Simulation summary

α-triphosphorus pentanitride [C2/c, no. 15]
functional: r2SCAN
r2SCAN-BTE phonon thermal conductivity at 300 K, maximised over all directions: 12.53 W/m·K
r2SCAN BTE mean free path Λ_50 at 50% thermal conductivity accumulation at 300 K: 8.6 nm
isotopically pure average lattice thermal conductivity at 300 K (r2SCAN, BTE): 8.93 W/m·K
Γ_4ph/Γ_total of heat-carrying phonons at 300 K (r2SCAN, BTE): 25 %

RhPS [R3, no. 146], temperature: 300
functional: r2SCAN
r2SCAN-BTE phonon thermal conductivity at 300 K, maximised over all directions: 39.81 W/m·K
minimum over directions of the lattice thermal conductivity κ_l at 300 K from r2SCAN Boltzmann transport: 37.01 W/m·K
ratio of maximum to minimum directional lattice thermal conductivity at 300 K from the Boltzmann transport equation with the r2SCAN functional: 1.08
isotopically pure average lattice thermal conductivity at 300 K (r2SCAN, BTE): 38.50 W/m·K
mean phonon Γ/ω at 300 K (r2SCAN BTE): 0.2 %
Wigner coherence term as a fraction of the total lattice thermal conductivity at 300 K (r2SCAN, Boltzmann transport): 0.0 %

NaAlSeS [Pna2_1, no. 33], temperature: 300
functional: r2SCAN
r2SCAN-BTE phonon thermal conductivity at 300 K, maximised over all directions: 2.47 W/m·K
isotopically pure average lattice thermal conductivity at 300 K (r2SCAN, BTE): 2.00 W/m·K
Γ_4ph/Γ_total of heat-carrying phonons at 300 K (r2SCAN, BTE): 23 %
r2SCAN BTE mean free path Λ_50 at 50% thermal conductivity accumulation at 300 K: 53.0 nm

SrBr2 [Pnma], temperature: 300
functional: r2SCAN+rVV10
r2SCAN-BTE phonon thermal conductivity at 300 K, maximised over all directions: 0.76 W/m·K
minimum over directions of the lattice thermal conductivity κ_l at 300 K from r2SCAN Boltzmann transport: 0.68 W/m·K
ratio of maximum to minimum directional lattice thermal conductivity at 300 K from the Boltzmann transport equation with the r2SCAN functional: 1.11
isotopically pure average lattice thermal conductivity at 300 K (r2SCAN, BTE): 0.71 W/m·K
r2SCAN+vdW average phonon linewidth-to-frequency ratio at 300 K: 6.7 %
wave-like tunneling fraction of the lattice thermal conductivity at 300 K from r2SCAN with van der Waals corrections: 35 %

BiAuO3 [Pnma], temperature: 300
functional: r2SCAN
r2SCAN-BTE phonon thermal conductivity at 300 K, maximised over all directions: 6.72 W/m·K
lattice thermal conductivity along the least conductive direction at 300 K (r2SCAN): 2.86 W/m·K
r2SCAN anisotropy ratio (max/min) of the lattice thermal conductivity κ_L at 300 K: 2.4
isotopically pure average lattice thermal conductivity at 300 K (r2SCAN, BTE): 4.70 W/m·K
average frequency-normalised phonon broadening at 300 K at the r2SCAN level: 1.9 %
Wigner coherence term as a fraction of the total lattice thermal conductivity at 300 K (r2SCAN, Boltzmann transport): 5 %

Na3InO2F2 [R-3m, no. 166], temperature: 300
functional: r2SCAN
r2SCAN-BTE phonon thermal conductivity at 300 K, maximised over all directions: 10.91 W/m·K
lattice thermal conductivity along the least conductive direction at 300 K (r2SCAN): 3.26 W/m·K
r2SCAN anisotropy ratio (max/min) of the lattice thermal conductivity κ_L at 300 K: 3.3
isotopically pure average lattice thermal conductivity at 300 K (r2SCAN, BTE): 8.36 W/m·K
mean phonon Γ/ω at 300 K (r2SCAN BTE): 2.3 %
r2SCAN BTE mean free path Λ_50 at 50% thermal conductivity accumulation at 300 K: 13.7 nm

TlBaI3 [Pnma, no. 62], temperature: 300
functional: r2SCAN+rVV10
r2SCAN-BTE phonon thermal conductivity at 300 K, maximised over all directions: 0.42 W/m·K
minimum over directions of the lattice thermal conductivity κ_l at 300 K from r2SCAN Boltzmann transport: 0.28 W/m·K
ratio of maximum to minimum directional lattice thermal conductivity at 300 K from the Boltzmann transport equation with the r2SCAN functional: 1.50
isotopically pure average lattice thermal conductivity at 300 K (r2SCAN, BTE): 0.33 W/m·K
r2SCAN+vdW average phonon linewidth-to-frequency ratio at 300 K: 6.1 %
wave-like tunneling fraction of the lattice thermal conductivity at 300 K from r2SCAN with van der Waals corrections: 36 %

NaZn3ScS5 [R3m, no. 160], temperature: 300
functional: r2SCAN
r2SCAN-BTE phonon thermal conductivity at 300 K, maximised over all directions: 7.55 W/m·K
lattice thermal conductivity along the least conductive direction at 300 K (r2SCAN): 3.02 W/m·K
r2SCAN anisotropy ratio (max/min) of the lattice thermal conductivity κ_L at 300 K: 2.5
isotopically pure average lattice thermal conductivity at 300 K (r2SCAN, BTE): 6.22 W/m·K
average frequency-normalised phonon broadening at 300 K at the r2SCAN level: 1.8 %
Wigner coherence term as a fraction of the total lattice thermal conductivity at 300 K (r2SCAN, Boltzmann transport): 4 %

La2ThO4Se [P4/mmm, no. 123], temperature: 300
functional: r2SCAN
r2SCAN-BTE phonon thermal conductivity at 300 K, maximised over all directions: 8.88 W/m·K
minimum over directions of the lattice thermal conductivity κ_l at 300 K from r2SCAN Boltzmann transport: 3.06 W/m·K
ratio of maximum to minimum directional lattice thermal conductivity at 300 K from the Boltzmann transport equation with the r2SCAN functional: 2.90
isotopically pure average lattice thermal conductivity at 300 K (r2SCAN, BTE): 7.01 W/m·K
mean phonon Γ/ω at 300 K (r2SCAN BTE): 1.9 %
r2SCAN BTE mean free path Λ_50 at 50% thermal conductivity accumulation at 300 K: 15.3 nm

YAG (Y3Al5O12) [Ia-3d]
functional: r2SCAN
r2SCAN-BTE phonon thermal conductivity at 300 K, maximised over all directions: 9.58 W/m·K
r2SCAN BTE mean free path Λ_50 at 50% thermal conductivity accumulation at 300 K: 173.8 nm
isotopically pure average lattice thermal conductivity at 300 K (r2SCAN, BTE): 9.64 W/m·K
Γ_4ph/Γ_total of heat-carrying phonons at 300 K (r2SCAN, BTE): 2 %

Zn2Pt3O8 [P6_3mc, no. 186], temperature: 300
functional: r2SCAN
r2SCAN-BTE phonon thermal conductivity at 300 K, maximised over all directions: 21.99 W/m·K
isotopically pure average lattice thermal conductivity at 300 K (r2SCAN, BTE): 17.36 W/m·K
Γ_4ph/Γ_total of heat-carrying phonons at 300 K (r2SCAN, BTE): 6 %
r2SCAN BTE mean free path Λ_50 at 50% thermal conductivity accumulation at 300 K: 103.9 nm

indium fluoride [R-3c, no. 167], temperature: 300
functional: r2SCAN
r2SCAN-BTE phonon thermal conductivity at 300 K, maximised over all directions: 6.49 W/m·K
lattice thermal conductivity along the least conductive direction at 300 K (r2SCAN): 4.12 W/m·K
r2SCAN anisotropy ratio (max/min) of the lattice thermal conductivity κ_L at 300 K: 1.6
isotopically pure average lattice thermal conductivity at 300 K (r2SCAN, BTE): 4.91 W/m·K
average frequency-normalised phonon broadening at 300 K at the r2SCAN level: 3.9 %
Wigner coherence term as a fraction of the total lattice thermal conductivity at 300 K (r2SCAN, Boltzmann transport): 7 %

RbMgBi [P4/nmm, no. 129]
functional: r2SCAN+rVV10
r2SCAN-BTE phonon thermal conductivity at 300 K, maximised over all directions: 4.23 W/m·K

SmSF [P4/nmm, no. 129], temperature: 300
functional: r2SCAN
r2SCAN-BTE phonon thermal conductivity at 300 K, maximised over all directions: 5.81 W/m·K
isotopically pure average lattice thermal conductivity at 300 K (r2SCAN, BTE): 5.55 W/m·K
Γ_4ph/Γ_total of heat-carrying phonons at 300 K (r2SCAN, BTE): 5 %
r2SCAN BTE mean free path Λ_50 at 50% thermal conductivity accumulation at 300 K: 26.4 nm

La3HoO4Te2 [P4mm, no. 99], temperature: 300
functional: r2SCAN
r2SCAN-BTE phonon thermal conductivity at 300 K, maximised over all directions: 5.75 W/m·K
isotopically pure average lattice thermal conductivity at 300 K (r2SCAN, BTE): 4.41 W/m·K
Γ_4ph/Γ_total of heat-carrying phonons at 300 K (r2SCAN, BTE): 11 %
r2SCAN BTE mean free path Λ_50 at 50% thermal conductivity accumulation at 300 K: 8.4 nm

magnesium chromate [Cmcm, no. 63], temperature: 300
functional: r2SCAN
r2SCAN-BTE phonon thermal conductivity at 300 K, maximised over all directions: 13.62 W/m·K
minimum over directions of the lattice thermal conductivity κ_l at 300 K from r2SCAN Boltzmann transport: 7.41 W/m·K
ratio of maximum to minimum directional lattice thermal conductivity at 300 K from the Boltzmann transport equation with the r2SCAN functional: 1.84
isotopically pure average lattice thermal conductivity at 300 K (r2SCAN, BTE): 9.86 W/m·K
mean phonon Γ/ω at 300 K (r2SCAN BTE): 1.5 %
Wigner coherence term as a fraction of the total lattice thermal conductivity at 300 K (r2SCAN, Boltzmann transport): 3 %

ZnGa2TiN4 [P-42m, no. 111], temperature: 300
functional: r2SCAN
r2SCAN-BTE phonon thermal conductivity at 300 K, maximised over all directions: 64.72 W/m·K
isotopically pure average lattice thermal conductivity at 300 K (r2SCAN, BTE): 66.81 W/m·K
Γ_4ph/Γ_total of heat-carrying phonons at 300 K (r2SCAN, BTE): 4 %
r2SCAN BTE mean free path Λ_50 at 50% thermal conductivity accumulation at 300 K: 248.5 nm

alpha-zinc metaphosphate [C2/c, no. 15], temperature: 300
functional: r2SCAN
r2SCAN-BTE phonon thermal conductivity at 300 K, maximised over all directions: 7.31 W/m·K
isotopically pure average lattice thermal conductivity at 300 K (r2SCAN, BTE): 4.12 W/m·K
Γ_4ph/Γ_total of heat-carrying phonons at 300 K (r2SCAN, BTE): 17 %
r2SCAN BTE mean free path Λ_50 at 50% thermal conductivity accumulation at 300 K: 6.9 nm

ordered Ba0.25Sr0.75Cu2O4 [P-4, no. 81]
functional: r2SCAN
r2SCAN-BTE phonon thermal conductivity at 300 K, maximised over all directions: 9.02 W/m·K
r2SCAN BTE mean free path Λ_50 at 50% thermal conductivity accumulation at 300 K: 74.8 nm
isotopically pure average lattice thermal conductivity at 300 K (r2SCAN, BTE): 9.04 W/m·K
Γ_4ph/Γ_total of heat-carrying phonons at 300 K (r2SCAN, BTE): 4 %

AgIn2S3Br [Imm2, no. 44], temperature: 300
functional: r2SCAN
r2SCAN-BTE phonon thermal conductivity at 300 K, maximised over all directions: 1.06 W/m·K
minimum over directions of the lattice thermal conductivity κ_l at 300 K from r2SCAN Boltzmann transport: 0.89 W/m·K
ratio of maximum to minimum directional lattice thermal conductivity at 300 K from the Boltzmann transport equation with the r2SCAN functional: 1.19
isotopically pure average lattice thermal conductivity at 300 K (r2SCAN, BTE): 0.97 W/m·K
average frequency-normalised phonon broadening at 300 K at the r2SCAN level: 5.2 %
relative coherence contribution to the lattice thermal conductivity at 300 K (r2SCAN): 22 %

Li2ZnMo2N4 [R-3m, no. 166], temperature: 300
functional: r2SCAN
r2SCAN-BTE phonon thermal conductivity at 300 K, maximised over all directions: 22.81 W/m·K
isotopically pure average lattice thermal conductivity at 300 K (r2SCAN, BTE): 18.30 W/m·K
Γ_4ph/Γ_total of heat-carrying phonons at 300 K (r2SCAN, BTE): 13 %
r2SCAN BTE mean free path Λ_50 at 50% thermal conductivity accumulation at 300 K: 19.7 nm
r2SCAN phonon thermal conductivity in the a direction at 300 K from Boltzmann transport theory: 22.81 W/m·K
phonon thermal conductivity along b at 300 K from r²SCAN Boltzmann transport calculations: 22.81 W/m·K

Ra2MoO5 [Pna2_1, no. 33], temperature: 300
functional: r2SCAN
r2SCAN-BTE phonon thermal conductivity at 300 K, maximised over all directions: 1.43 W/m·K
isotopically pure average lattice thermal conductivity at 300 K (r2SCAN, BTE): 1.16 W/m·K
Γ_4ph/Γ_total of heat-carrying phonons at 300 K (r2SCAN, BTE): 6 %
r2SCAN BTE mean free path Λ_50 at 50% thermal conductivity accumulation at 300 K: 16.6 nm

IrSbS [Pmn2_1, no. 31], temperature: 300
functional: r2SCAN
r2SCAN-BTE phonon thermal conductivity at 300 K, maximised over all directions: 31.16 W/m·K
minimum over directions of the lattice thermal conductivity κ_l at 300 K from r2SCAN Boltzmann transport: 20.51 W/m·K
ratio of maximum to minimum directional lattice thermal conductivity at 300 K from the Boltzmann transport equation with the r2SCAN functional: 1.52
isotopically pure average lattice thermal conductivity at 300 K (r2SCAN, BTE): 26.33 W/m·K
mean phonon Γ/ω at 300 K (r2SCAN BTE): 0.3 %
Wigner coherence term as a fraction of the total lattice thermal conductivity at 300 K (r2SCAN, Boltzmann transport): 0.0 %

Li2PtO2 [Immm], temperature: 300, grain: 20
functional: r2SCAN
r2SCAN-BTE phonon thermal conductivity at 300 K, maximised over all directions: 25.94 W/m·K
minimum over directions of the lattice thermal conductivity κ_l at 300 K from r2SCAN Boltzmann transport: 7.11 W/m·K
ratio of maximum to minimum directional lattice thermal conductivity at 300 K from the Boltzmann transport equation with the r2SCAN functional: 3.65
isotopically pure average lattice thermal conductivity at 300 K (r2SCAN, BTE): 14.23 W/m·K
mean phonon Γ/ω at 300 K (r2SCAN BTE): 3.7 %
r2SCAN BTE mean free path Λ_50 at 50% thermal conductivity accumulation at 300 K: 28.7 nm

alpha-beryllium hydride [Ibam, no. 72], temperature: 300
functional: r2SCAN
r2SCAN-BTE phonon thermal conductivity at 300 K, maximised over all directions: 18.69 W/m·K
isotopically pure average lattice thermal conductivity at 300 K (r2SCAN, BTE): 15.95 W/m·K
Γ_4ph/Γ_total of heat-carrying phonons at 300 K (r2SCAN, BTE): 33 %
r2SCAN BTE mean free path Λ_50 at 50% thermal conductivity accumulation at 300 K: 34.6 nm
r2SCAN phonon thermal conductivity in the a direction at 300 K from Boltzmann transport theory: 16.84 W/m·K
phonon thermal conductivity along b at 300 K from r²SCAN Boltzmann transport calculations: 12.29 W/m·K

LuTaN2 [R3m, no. 160], temperature: 300
functional: r2SCAN
r2SCAN-BTE phonon thermal conductivity at 300 K, maximised over all directions: 97.46 W/m·K
minimum over directions of the lattice thermal conductivity κ_l at 300 K from r2SCAN Boltzmann transport: 44.06 W/m·K
ratio of maximum to minimum directional lattice thermal conductivity at 300 K from the Boltzmann transport equation with the r2SCAN functional: 2.21
isotopically pure average lattice thermal conductivity at 300 K (r2SCAN, BTE): 79.76 W/m·K
mean phonon Γ/ω at 300 K (r2SCAN BTE): 0.3 %
r2SCAN BTE mean free path Λ_50 at 50% thermal conductivity accumulation at 300 K: 142.0 nm

CuGaGe2P4 [I-4, no. 82], temperature: 300
functional: r2SCAN
r2SCAN-BTE phonon thermal conductivity at 300 K, maximised over all directions: 51.66 W/m·K
minimum over directions of the lattice thermal conductivity κ_l at 300 K from r2SCAN Boltzmann transport: 48.54 W/m·K
ratio of maximum to minimum directional lattice thermal conductivity at 300 K from the Boltzmann transport equation with the r2SCAN functional: 1.06
isotopically pure average lattice thermal conductivity at 300 K (r2SCAN, BTE): 54.83 W/m·K
mean phonon Γ/ω at 300 K (r2SCAN BTE): 0.6 %
Wigner coherence term as a fraction of the total lattice thermal conductivity at 300 K (r2SCAN, Boltzmann transport): 0.0 %

hollandite titanium dioxide [I4/m, no. 87], temperature: 300
functional: r2SCAN
r2SCAN-BTE phonon thermal conductivity at 300 K, maximised over all directions: 8.80 W/m·K
isotopically pure average lattice thermal conductivity at 300 K (r2SCAN, BTE): 5.62 W/m·K
Γ_4ph/Γ_total of heat-carrying phonons at 300 K (r2SCAN, BTE): 12 %
r2SCAN BTE mean free path Λ_50 at 50% thermal conductivity accumulation at 300 K: 33.7 nm

LiCu2VS4 [P-42m, no. 111], temperature: 300
functional: r2SCAN
r2SCAN-BTE phonon thermal conductivity at 300 K, maximised over all directions: 10.33 W/m·K
isotopically pure average lattice thermal conductivity at 300 K (r2SCAN, BTE): 8.30 W/m·K
Γ_4ph/Γ_total of heat-carrying phonons at 300 K (r2SCAN, BTE): 15 %
r2SCAN BTE mean free path Λ_50 at 50% thermal conductivity accumulation at 300 K: 86.5 nm

BaB2S4 [I422, no. 97], temperature: 300
functional: r2SCAN
r2SCAN-BTE phonon thermal conductivity at 300 K, maximised over all directions: 20.51 W/m·K
lattice thermal conductivity along the least conductive direction at 300 K (r2SCAN): 3.11 W/m·K
r2SCAN anisotropy ratio (max/min) of the lattice thermal conductivity κ_L at 300 K: 6.6
isotopically pure average lattice thermal conductivity at 300 K (r2SCAN, BTE): 9.20 W/m·K
average frequency-normalised phonon broadening at 300 K at the r2SCAN level: 1.6 %
Wigner coherence term as a fraction of the total lattice thermal conductivity at 300 K (r2SCAN, Boltzmann transport): 3 %

copper diphosphide [P2_1/c, no. 14]
functional: r2SCAN
r2SCAN-BTE phonon thermal conductivity at 300 K, maximised over all directions: 3.33 W/m·K
r2SCAN BTE mean free path Λ_50 at 50% thermal conductivity accumulation at 300 K: 57.3 nm
isotopically pure average lattice thermal conductivity at 300 K (r2SCAN, BTE): 2.91 W/m·K
Γ_4ph/Γ_total of heat-carrying phonons at 300 K (r2SCAN, BTE): 21 %

AlRhO3 [R3m], temperature: 300, grain: 20
functional: r2SCAN
r2SCAN-BTE phonon thermal conductivity at 300 K, maximised over all directions: 113.23 W/m·K
minimum over directions of the lattice thermal conductivity κ_l at 300 K from r2SCAN Boltzmann transport: 49.06 W/m·K
ratio of maximum to minimum directional lattice thermal conductivity at 300 K from the Boltzmann transport equation with the r2SCAN functional: 2.31
isotopically pure average lattice thermal conductivity at 300 K (r2SCAN, BTE): 91.96 W/m·K
mean phonon Γ/ω at 300 K (r2SCAN BTE): 0.4 %
Wigner coherence term as a fraction of the total lattice thermal conductivity at 300 K (r2SCAN, Boltzmann transport): 0.0 %